Simulation summary

CuMg2GaSe4 [I-42m]
functional: DFT (r2SCAN)
ordinary refractive index: 2.513
refractive index for polarisation parallel to the c-axis: 2.405

neodymium oxytelluride (Nd2O2Te) [I4/mmm]
functional: r2SCAN + SOC
intrinsic σ/τ along the a axis at 900 K: 0.00032 ×10¹⁸ per Ω m s
relaxation-time-normalized electrical conductivity of the undoped crystal parallel to the c axis at 900 K: 3.2e-05 ×10¹⁸ per Ω m s

SrAg2GeSe2S2 [C2], holes
functional: r2SCAN + SOC
remark: The undoped crystal's own electrons and holes change the coefficient by 10 μV/K or more up to 10¹⁸ per cm³ at 900 K, and the second set's often at heavier doping and lower temperature too. Those values hang on the gap, and on giving electrons and holes the same relaxation time. r2SCAN usually makes a gap too narrow. HSE06 gives these bands a gap of 1.09 eV
900 K Seebeck coefficient when doped to 1e+18 carriers per cubic centimeter: 185 uV/K
900 K Seebeck coefficient when doped to 1e+19 carriers per cubic centimeter: 328 uV/K
900 K Seebeck coefficient when doped to 1e+20 carriers per cubic centimeter: 158 uV/K

ordered Cd0.75Zn0.25O [P-43m]
functional: DFT (r2SCAN)
atomic volume: 15 A^3/atom

ZrTi2O6 [P1]
functional: DFT (r2SCAN)
remark: signs depend on the cell's orientation
Pockels tensor component r13: -0.76 pm/V
Pockels tensor component r61: -0.44 pm/V
Pockels tensor component r12: -0.43 pm/V
Pockels tensor component r51: -0.42 pm/V
Pockels tensor component r23: 0.34 pm/V
Pockels tensor component r52: 0.29 pm/V

bismuth oxyselenide (Bi2O2Se) [C2/c]
functional: r2SCAN + SOC
remark: The undoped crystal's own electrons and holes change the coefficient by 10 μV/K or more up to 10¹⁸ per cm³ at 900 K, and the second set's often at heavier doping and lower temperature too. Those values hang on the gap, and on giving electrons and holes the same relaxation time. r2SCAN usually makes a gap too narrow. HSE06 gives these bands a gap of 1.41 eV
Seebeck coefficient S (undoped, DOS scattering, 600 K): -932 uV/K
Seebeck coefficient S (undoped, DOS scattering, 900 K): -624 uV/K

BiMgVO5 [P21/c], at 300 K
functional: DFT (r2SCAN)
lattice thermal conductivity: 2.9 W m⁻¹ K⁻¹
κL (isotopically pure): 2.9 W m⁻¹ K⁻¹
lattice thermal conductivity of a polycrystal with 100 nm grains: 2.0 W m⁻¹ K⁻¹
lattice contribution to the thermal diffusivity: 1.3 mm²/s
isochoric heat capacity per unit volume: 2.25 MJ/(m³ K)
heat-capacity-weighted anharmonic phonon linewidth as a percentage of frequency: 2.9

NiHf2S4 [Cm]
functional: r2SCAN + SOC
remark: The undoped crystal's own electrons and holes change the coefficient by 10 μV/K or more up to 10¹⁸ per cm³ at 300 K, up to 10¹⁹ at 600 K and up to 10²⁰ at 900 K, and the second set's often at heavier doping and lower temperature too. Those values, of which some even have their sign reversed, hang on the gap, and on giving electrons and holes the same relaxation time. r2SCAN usually makes a gap too narrow. HSE06 gives these bands a gap of 0.88 eV
Seebeck coefficient S (undoped, DOS scattering, 300 K): 422 uV/K
Seebeck coefficient S (undoped, DOS scattering, 600 K): 198 uV/K
Seebeck coefficient S (undoped, DOS scattering, 900 K): 107 uV/K